First-principles data

With ωB97M-V//ωB97X-D3(BJ), we obtain for the gas-phase dissociation VCl3(SMe)⁻ → VCl3 + SMe⁻ (remark: not checked against measurements; far from the other functionals) a dissociation energy D_0 of 3.91 eV.
With ωB97M-V//ωB97X-D3(BJ), we obtain for the gas-phase dissociation Mo(O2CH)3⁺ → Mo(O2CH)2 + O2CH⁺ (rearranged) (remark: not checked against measurements) a dissociation energy D_0 of 3.56 eV.
Calculations on the gas-phase dissociation WCl5(OH)⁻ → WCl4(OH)⁻ + Cl with ωB97M-V//ωB97X-D3(BJ) (remark: not checked against measurements; far from the other functionals) yield a dissociation energy D_0 of 2.80 eV.
With ωB97M-V//ωB97X-D3(BJ), we obtain for the gas-phase dissociation GeMe2(NMe2)⁺ → GeMe2 + NMe2⁺ (remark: not checked against measurements; a structure keeps a stray imaginary mode; a ground state's spin is unsure; the ion is taken intact, though it has a lower isomer) a dissociation energy D_0 of 5.08 eV.
With ωB97M-V//ωB97X-D3(BJ), we obtain for the gas-phase reaction Bi(NH₂)⁺ → Bi + NH₂⁺ (remark: not checked against measurements) a dissociation energy D_0 of 5.85 eV.
With ωB97M-V//ωB97X-D3(BJ), we obtain for gas-phase fragmentation of the C₂Cl₄⁻ anion to CCl₂CCl⁻ and atomic chlorine (parent molecule: tetrachloroethylene) (remark: not checked against measurements) a dissociation energy D_0 of 1.79 eV.
With ωB97M-V//ωB97X-D3(BJ), we obtain for the gas-phase dissociation ZnCl(Me-amd)⁺ → Zn(Me-amd)⁺ + Cl (Me-amd: N,N'-dimethylacetamidinato) (remark: not checked against measurements) a dissociation energy D_0 of 3.41 eV.
With ωB97M-V//ωB97X-D3(BJ), we obtain for the gas-phase dissociation Rh(MeCp)(C2H4)2⁻ → Rh(C2H4)2⁻ + MeCp (remark: not checked against measurements; the ion is at best metastable) a dissociation energy D_0 of 2.25 eV.
With ωB97M-V//ωB97X-D3(BJ), we obtain for the gas-phase dissociation TiF4(PMe3)⁺ (in loosely held pieces) → TiF3(PMe3)⁺ + F (remark: not checked against measurements) a dissociation energy D_0 of 3.93 eV.
With ωB97M-V//ωB97X-D3(BJ), we obtain for CoCl₂(AsH₃)⁻(g) → CoCl(AsH₃)(g) + Cl⁻(g) (remark: not checked against measurements) a dissociation energy D_0 of 2.04 eV.
With ωB97M-V//ωB97X-D3(BJ), we obtain for the gas-phase dissociation Sn(iPr)(NMe2)2⁺ → Sn(iPr)(NMe2) + NMe2⁺ (remark: not checked against measurements; a ground state's spin is unsure; the ion is taken intact, though it has a lower isomer) a dissociation energy D_0 of 3.95 eV.
With ωB97M-V//ωB97X-D3(BJ), we obtain for the gas-phase dissociation CuO⁻ → Cu + O⁻ (remark: not checked against measurements; unsure, as CCSD(T) disagrees) a dissociation energy D_0 of 2.76 eV.